With HSE, we obtain for O-vacancy defect in a-In-Ga-Zn-O of metal composition In:Ga:Zn = 2:3:1 (atomic) (Fermi energy at E_C, chemical potential set by ½O2) (remark: a learned potential made the glass; not checked against measurements) a standard deviation over samples of the lowest formation energy plus long-range migration barrier, charge +2 of 0.18 eV. Calculations on H interstitial in amorphous Ga-Zn-O (Ga:Zn = 1:1) (Fermi energy at E_C, chemical potential set by ½H2) with DD-PBE0 (remark: a learned potential made the glass; the activation energy is too high, to judge by measurements) yield a standard deviation over samples of the lowest formation energy plus long-range migration barrier, charge +1 of 0.07 eV.